Simulation summary

When Li2HfNbIrPtGa2 (R3m, No. 160) (gap: HSE06, wavelength: 1550, height: 310) is calculated with r²SCAN with the gap of HSE06, with independent particles, the highest principal refractive index at 1550 nm is 4.18. We ran r²SCAN+U on Cu5O6 (P2/m, No. 10) and found that its formation energy is -0.55 eV/atom. When Zn2SiAs3 (Imm2, No. 44) is calculated with r2SCAN, the root-mean-square Fermi velocity is 7.01 10⁵ m/s, the plasma frequency along a is 5.59 eV, the plasma frequency along b is 0.91 eV and the plasma frequency along c is 1.24 eV. We ran HSE06 on monoclinic wolframite ScNbO4 and found that its formation energy is -3.22 eV/atom. When MoCu3Ga3 (R-3m, No. 166) is calculated with r2SCAN, the density is 7.74 g/cm³, the energy above competing phases is 143 meV/atom, the cohesive energy is 3.70 eV/atom and the states at Fermi level is 0.40 per eV per atom. We ran r2SCAN on CaCoH3 (Pm-3m) and found that its volume is 8.9 Å³/atom. When YCoN (P42/mmc) is calculated with r2SCAN, the density is 6.24 g/cm³, the energy above competing phases is 327 meV/atom, the cohesive energy is 5.52 eV/atom and the states at Fermi level is 0.52 per eV per atom. We ran r2SCAN on Mg6Pd3Sn (C2/c, No. 15) and found that its formation energy is -0.51 eV/atom. When a (20-1)-oriented Cs2Hf3Ge3WO16 surface (Cm, No. 8) is calculated with r2SCAN, the surface energy is 0.80 J/m2. When Li2Sn2Te3 (R-3m, No. 166) is calculated with r²SCAN+rVV10, the formation energy is -0.63 eV/atom. When Lu10Bi2Pt2Sn7Ge3O42 (P-3m1, No. 164) is calculated with r2SCAN, the formation energy is -2.49 eV/atom. We ran r2SCAN on a (130)-oriented Ga2Ti2O7 surface (I4/m, No. 87) and found that its surface energy is 1.05 J/m2. We ran HSE06 on Zn2GaO2N (R3m, No. 160) and found that its volume is 11.7 Å³/atom. We ran r²SCANh on NiO2 (Fd-3m) and found that its calculated band gap is 2.58 eV. When LiZr3TaN6 (C2, No. 5) is calculated with r2SCAN, the energy above competing phases is 22 meV/atom. When CaBeGe (I41md, No. 109) is calculated with r2SCAN, the volume is 19.2 Å³/atom.